Calculated properties

compound  symmetry  functional  result
NbMo4Ir5  P4/mmm  r2SCAN  modulus of rigidity (G) 176 GPa; elastic modulus 446 GPa; lateral contraction ratio ν 0.27; ρ 16 g/cm³; bulk modulus (K) 320 GPa; Ranganathan–Ostoja-Starzewski anisotropy index 0.65
CaMg2In8  C2/m  r2SCAN  stiffness coefficient c11 57.0 GPa; stiffness coefficient c12 36.8 GPa; stiffness coefficient c13 32.2 GPa; stiffness coefficient c22 52.2 GPa; stiffness coefficient c23 41.4 GPa; stiffness coefficient c33 58.4 GPa
intermetallic V2Pd3Pt  Pmm2, #25  r2SCAN  volume per atom 14 Å³/atom
InNp2Cl8  C2/m  HSE06  calculated direct band gap 0.26 eV
rubidium gadolinium oxide (RbGdO2)  R-3m, #166  r2SCAN  number of electrons in occupied 4p states per Rb atom 5.9; centre of gravity of the occupied Rb 4p states with respect to the top of the valence band -10.17 eV; number of electrons in occupied 5d states per Gd atom 1.2; centre of gravity of the occupied Gd 5d states with respect to the top of the valence band -1.73 eV; number of electrons in occupied 4f states per Gd atom 7.1; centre of gravity of the occupied Gd 4f states with respect to the top of the valence band -2.04 eV
TiCoRhGa  F-43m  r2SCAN  mean Bader basin volume V_Bader of Ti 9.2 Å^3; mean Bader basin volume V_Bader of Co 13.2 Å^3; mean Bader basin volume V_Bader of Rh 18.3 Å^3; mean Bader basin volume V_Bader of Ga 12.6 Å^3
thallium iridium fluoride (Tl2IrF6)  I4/mmm, #139  r2SCAN  formation energy from the elements -1.9 eV per atom
C18H18CoN4O6  P-1, #2  r2SCAN+rVV10  number of electrons in occupied 2p states per N atom 3.6; centre of gravity of the occupied N 2p states with respect to the top of the valence band -6.30 eV; number of electrons in occupied 1s states per H atom 0.6; centre of gravity of the occupied H 1s states with respect to the top of the valence band -7.32 eV; number of electrons in occupied 3d states per Co atom 7.2; centre of gravity of the occupied Co 3d states with respect to the top of the valence band -1.81 eV
K2FeAlB2P4O18H2  P1, #1  r2SCAN+U  energy above the convex hull 0.0 meV atom⁻¹; ρ 2.96 g/cm³
barium indium germanide (Ba3In4Ge4)  Immm, #71  r2SCAN  mean Bader basin volume V_Bader of Ba 28.5 Å^3; mean Bader basin volume V_Bader of In 27.2 Å^3; mean Bader basin volume V_Bader of Ge 30.6 Å^3
C20H34N4O4S2  P-1, #2  r2SCAN+rVV10  electron mass in a direction 20° away from the perpendicular to the b–c plane 1.1 m₀; effective mass m_n* for electrons 15° away from [110] 1.4 m₀; conduction-band effective mass at 5° from the normal to the (001) plane 8.9 m₀
rubidium lanthanum titanium selenide (RbLaTiSe4)  P2_1/m, #11  r2SCAN+rVV10  valence-band separation E_v1 − E_v2 0.01 eV
intermetallic Ir2Zn  P-3m1, #164  r2SCAN  number of electrons in occupied 5d states per Ir atom 8.0; occupied Ir 5d band center relative to the Fermi level -3.53 eV; number of electrons in occupied 3d states per Zn atom 10; occupied Zn 3d band center relative to the Fermi level -7.46 eV
potassium barium osmium oxide (KBa2Os3O12)  R-3m, #166  r2SCAN  number of electrons in occupied 2p states per O atom 4.8; occupied O 2p band center relative to the Fermi level -4.29 eV
(N2H6)(BF4)2  P-1  r2SCAN+rVV10  volume per atom 8 Å³/atom
francium rubidium mercury fluoride (FrRb2HgF6)  P2_1/c, #14  r2SCAN  minimum mercury–fluorine bond distance d_min 2.10 Å; minimum rubidium–fluorine bond distance d_min 2.71 Å; minimum francium–fluorine bond distance d_min 2.92 Å
lithium silver fluoride (LiAg2F4)  Fddd, #70  r2SCAN  net magnetization 0.1 Bohr magnetons per atom
intermetallic YFeSn3  Amm2, #38  r2SCAN  net magnetization 0.0 Bohr magnetons per atom
C5H5NO3SZn  P2_1/c, #14  r2SCAN+rVV10  ∂E_g/∂p -50.9 meV/GPa; calculated band gap volume deformation potential 0.64 eV; calculated volume deformation potential of the minimum direct band gap 1.10 eV; bulk modulus (K) 12.6 GPa
calcium lanthanum niobium oxide (Ca2LaNbO6)  R3, #146  r2SCAN  valence-band separation E_v1 − E_v2 0.02 eV
intermetallic Sr2Pt  P-62m, #189  r2SCAN  reflectivity (450 nm) 29 %; reflectivity (550 nm) 54 %; reflectivity (633 nm) 61 %; reflectivity (650 nm) 60 %
intermetallic TiNbVAl  F-43m, #216  r2SCAN  interband part of Im ε(ω) at a photon energy of 0.5 eV 13; interband part of Im ε(ω) at a photon energy of 0.75 eV 19; interband part of Im ε(ω) at a photon energy of 1 eV 23; interband part of Im ε(ω) at a photon energy of 1.25 eV 33; interband part of Im ε(ω) at a photon energy of 1.5 eV 32; interband part of Im ε(ω) at a photon energy of 2 eV 30
intermetallic Y2Fe3Ni  R-3m, #166  r2SCAN  volume-normalized absorption cross section of a small nanosphere in water (400–700 nm) 17 μm²/μm³; volume-normalized absorption cross section of a small nanosphere in water (700–1350 nm) 4.4 μm²/μm³
Rb2MnI6  Fm-3m  r2SCAN+U+rVV10  free-carrier plasma energy without interband screening 1.65 eV; lowest volume plasmon energy E_p 1.48 eV; extent of the optically clear region above the plasmon energy 0.00 eV; fraction of incident sunlight absorbed by an opaque specimen 76 %; daylight transmittance of a 10 nm film 90 %; ⟨ε_2^inter⟩ (800–2500 nm) 8.0